Computed values

When ordered HfGe$_{0.5}$Si$_{0.5}$O$_{4}$ (space group I$\bar{4}$, #82) is calculated with PBEsol, the one-third of the trace of the high-frequency dielectric tensor is 4.507, the polarization-averaged long-wavelength refractive index is 2.123 and the refractive index difference n$_{e}$ − n$_{o}$ is -0.040.
We ran PBE+D3(BJ) on a sheet of WSSe (space group R3m) (4 layers) and found that its cleavage energy is 0.69 J/m2.
We ran PBEsol on a (001)-oriented film of YNi (≈11 Å thick, Ni → Al substitution at the outermost Ni sites) and found that its density of states within about 0.2 eV of the Fermi energy is 0.999 states/eV per atom.
We ran r2SCAN on Li$_{2}$MnN$_{2}$ (space group P$\bar{3}$m1, #164) and found that its cell parameter a is 3.000 Å and its lattice constant c is 5.304 Å.
When a (110) slab of bcc elemental iron (t$_{film}$ = 9.9 Å) is calculated with LDA, the density of states within about 0.2 eV of the Fermi energy is 1.162 states/eV per atom, the spin polarisation near the Fermi level is 20.79 % and the highest spin moment of any atom is 2.479 μB.
We ran PBE0@PBE on ordered Ge$_{0.5}$Si$_{2.5}$N$_{4}$ (space group Pm, #6) and found that its computed width of the largest electronic gap close to E$_{F}$ is 6.376 eV and its computed gap between the highest occupied and lowest unoccupied levels is 6.376 eV.
When a (111) slab of cuprite-type disilver oxide (t$_{film}$ = 10.7 Å) is calculated with PBE, the IP is 4.85 eV.
We ran r2SCAN on ordered NaTa$_{0.5}$Nb$_{0.5}$O$_{3}$ (space group R3, #146) and found that its formation enthalpy is -2.86 eV/atom.
When the (100) surface of TaNbP2 (space group Imm2) (10.0 Å film) is calculated with PET-OMat-S (machine-learned potential), the surface energy per unit area is 2.59 J/m2.
When a (110) slab of MgSnS$_{2}$ (space group P4/mmm, #123) (t$_{film}$ = 11.2 Å) is calculated with PBEsol (remark: doubtful: the gap is so narrow that the bands may be crossed or inverted), the computed E$_{g}$ is 0.10 eV.
We ran r2SCAN+D3(BJ) on a neutral N vacancy (site 4 of 4) in Ge2SiN4 (space group Cc) (28-atom cell, from the pure elements) (remark: doubtful: it includes the strain energy of another functional's geometry) and found that its energy of formation is 2.92 eV.
When substitutional aluminum on the magnesium site in parascandolaite (potassium trifluoromagnesate) (1 of 7 replaced) is calculated with PBEsol, the ΔE$_{sub}$ is 3.54 eV.
When substitutional antimony on the tin site in Pt$_{6}$GaSn (space group P4/mmm, #123) (1 of 4 replaced) is calculated with optB88-vdW (remark: doubtful: it includes the strain energy of another functional's geometry), the ΔE$_{sub}$ is 0.74 eV.
When TlSbPBr (space group R3m) is calculated with PBEsol, the lowest zone-centre optic mode frequency (negative when imaginary) is 47.85 cm^-1.
When an ultrathin sheet of InSbSeTe$_{2}$ (space group R3m, #160) (layer count 3) is calculated with r2SCAN+D3(BJ), the m$_{e}$* is 0.30 m0.
We ran r2SCAN on an ultrathin sheet of In$_{3}$AlGa$_{2}$Se$_{4}$Te$_{2}$ and found that its m$_{e}$* is 0.21 m0.
We ran LDA on a (111) slab of diamond-cubic germanium (6.6 Å slab, dangling bonds saturated with H) and found that its computed direct gap E$_{g}$,dir is 0.896 eV.
We ran PBE on a (110) slab of MnCo$_{2}$Pd (space group P4mm, #99) (t$_{film}$ = 3.9 Å) and found that its density of states within about 0.2 eV of the Fermi energy is 1.183 states/eV per atom, its spin polarisation near the Fermi level is -65.12 % and its highest spin moment of any atom is 3.742 μB.
We ran r2SCAN+rVV10 on a (0001) slab of ScInO$_{3}$ (space group R$\bar{3}$, #148) (t$_{film}$ = 14.2 Å) and found that its CBM depth below vacuum is 2.92 eV.
We ran SevenNet-l3i5+D3(BJ) (machine-learned potential) on Sn substituting for Ga (site 1 of 3) in InGa3S4 (space group P3m1) (1 in 12) and found that its ΔE$_{sub}$ is 0.44 eV.
When substitutional nitrogen on the oxygen site in alpha-tin(II) oxide (dopant: N, 12.5%) is calculated with LDA, the density of states within about 0.4 eV of the Fermi energy is 0.116 states/eV per atom.
When a neutral silicon vacancy (next to 6 Ir and 3 Ti) in Ti$_{3}$Ir$_{3}$GeSi$_{2}$ (space group P3, #143) (27-atom host supercell, chemical potentials taken from the elemental phases) is calculated with r2SCAN (remark: doubtful: it includes the strain energy of another functional's geometry), the energy of formation is 2.08 eV.
When the (11-20) surface of La2YLuO6 (space group P3m1) (3.8 Å film) is calculated with PBE, the surface energy per unit area is 0.89 J/m2.
We ran r2SCAN+rVV10 on TiWTa$_{2}$Ge$_{4}$Si$_{4}$ (space group C222, #21) (remark: doubtful: it includes the strain energy of another functional's geometry) and found that its ΔE$_{mix}$ vs. F222 TiTaGe$_{2}$Si$_{2}$ and F222 WTaGe$_{2}$Si$_{2}$ is -0.597 meV/atom.